## intermetallic Ti₆FeCo₃Zn₂ in No. 107
r2SCAN results
remark: doubtful
near-Fermi-level density of states (DOS, window half-width ≈ 0.4 eV): 0.630 states/eV per atom
DOS spin polarization near EF: 42.68 %
max. atomic spin moment ms: 1.586 Bohr magnetons

## Pd2AsTe in P-6m2, (11-20) surface, 9.9 Å film
HSEsol results
calculated VBM–CBM gap: 0.0 eV

## Mg5Pt3 in P-1, neutral Pt vacancy (8-fold site), 32-atom cell
PBEsol results
mean outward relaxation of the nearest neighbours around the defect: 0.060 Å
largest displacement of a host atom: 0.152 Å

## ZrNb₄VN₆ (zirconium niobium vanadium nitride) in No. 146, neutral vacancy on the nitrogen sublattice (site 1 of 2), 48-atom supercell, elemental reference states
HSE06 results
remark: doubtful: it includes the strain energy of another functional's geometry
ΔEf: 3.0 eV

## intermetallic Ag₃Al₄ in No. 146
mBEEF results
near-Fermi-level density of states (DOS, window half-width ≈ 0.4 eV): 0.315 states/eV per atom

## Zn₆S₃Se₂Te in No. 156, neutral vacancy on the selenium sublattice (site 2 of 2), 36-atom supercell, elemental reference states
BEEF-vdW results
remark: doubtful: it includes the strain energy of another functional's geometry
ΔEf: 3.1 eV

## Al₄Zr₂C₅ (aluminum zirconium carbide) in No. 12, lithium incorporated on the aluminum sublattice (site 2 of 2), substitution level 1/12
PBEsol results
remark: doubtful: it relaxed to a cell whose proportions differ from the given one's by over 8%
near-Fermi-level density of states (DOS, window half-width ≈ 0.4 eV): 0.265 states/eV per atom

## intermetallic V₃Cr₅ in No. 65, neutral vacancy on the chromium sublattice (site 3 of 3), simulation box of 32 atoms
HSE12s results
near-Fermi-level density of states (DOS, window half-width ≈ 0.4 eV): 0.684 states/eV per atom

## CoNiW₂P₄ (cobalt nickel tungsten phosphide) in No. 164
PBEsol results
heat of formation: -0.6 eV per atom

## ScVAu4 in P4/mmm
r2SCAN results
heat of formation: -0.5 eV per atom

## SrAuAs (strontium gold arsenide) in No. 187, mercury incorporated on the gold sublattice (site 2 of 2), substitution level 1/12
r2SCAN results
ΔE_sub: 1.1 eV

## SnSiAs₂S₂ in No. 1
HSE06+D3 results
density ρ: 3.826 g cm⁻³
average nearest-neighbor distance ⟨dNN⟩: 2.282 Å
mean interatomic distance between silicon and its 4 nearest neighbouring atoms: 2.279 Å
mean interatomic distance between tin and its 4 nearest neighbouring atoms: 2.531 Å